At the r²SCAN ΔSCF on r²SCAN+rVV10 geometries level, a surface O atom (bonded to Si, and to Ga of the adsorbate; 0.4 Å below the adsorbate-free surface's top heavy atom) beside the adsorbed product of the step O-GaMe2* + NH3 → O-GaMe(NH2)* + CH4 (earlier: GaMe3 binds at O-H and loses Me as CH4) on (101) surface of α-cristobalite SiO2 with a single-silanol density of 4.9 nm⁻² (areal coverage of 0.61 per square nanometer) (remark: its lab check passed, but had no case like this; the product may have lower forms) shows an E_B(O 1s) (adsorbate-free surface E_vac = 0, calibrated to one experimental line) of 536.91 eV, an oxygen 1s core-electron binding energy shift (ΔCEBE) from the same level in the substrate of -1.06 eV, an initial-state contribution to the O 1s core-level shift relative to the substrate peak of -0.60 eV and a relaxation contribution to the O 1s chemical shift with respect to the substrate peak of -0.46 eV. According to r²SCAN ΔSCF on r²SCAN+rVV10 geometries, an O atom (in C4H10AlO; bonded to C and Al, and to Hf of the surface) of reacted AlMe2(OiPr) (split into C4H10AlO (on Hf and O) and CH3 (on Hf)) on pristine (001) facet of m-HfO2 (areal coverage of 0.95 per square nanometer) (remark: its lab check passed, but had no case like this; the surface is metastable, as it has a lower form; other products may be lower) has an E_B(O 1s) (adsorbate-free surface E_vac = 0, calibrated to one experimental line) of 537.41 eV, an oxygen 1s core-electron binding energy shift (ΔCEBE) from the same level in the substrate of 1.36 eV, an initial-state contribution to the O 1s core-level shift relative to the substrate peak of 0.62 eV and a relaxation contribution to the O 1s chemical shift with respect to the substrate peak of 0.74 eV. According to PBEsol ΔSCF on r²SCAN+rVV10 geometries, an O atom (bonded to C and Hf; O-C 1.40 Å, O-Hf 1.93 Å) of intact adsorbed Hf(OiPr)4 on amorphous Al2O3 with 7.2 OH groups/nm² (areal coverage of 0.45 per square nanometer) (remark: its lab check passed, but had no case like this; one small patch, and a learned potential made the glass; the surface is metastable, as it has a lower form) has an E_B(O 1s) (adsorbate-free surface E_vac = 0, calibrated to one experimental line) of 536.00 eV and an oxygen 1s core-electron binding energy shift (ΔCEBE) from the same level in the substrate of -0.04 eV. At the HSE06 ΔSCF on r²SCAN+rVV10 geometries level, a surface O atom (bonded to Zn, and to Sn of the adsorbate; 0.6 Å above the adsorbate-free surface's top heavy atom) beside the adsorbed product of the step O-SnCl3* + H2O → O-SnCl2(OH)* + HCl (earlier: SnCl4 binds at O-H and loses Cl as HCl) on hydroxyl-covered wurtzite-type ZnO(0001) bearing 5.6 bridge-bonded OH groups per square nanometer (areal coverage of 0.92 per square nanometer) (remark: its lab check passed, but had no case like this; the slab has an unscreened polarization field; the slab's own field lowers the top's lines by roughly 0.2 eV against the substrate's; the product may have lower forms) shows an E_B(O 1s) (adsorbate-free surface E_vac = 0, calibrated to one experimental line) of 532.46 eV and an oxygen 1s core-electron binding energy shift (ΔCEBE) from the same level in the substrate of -0.66 eV.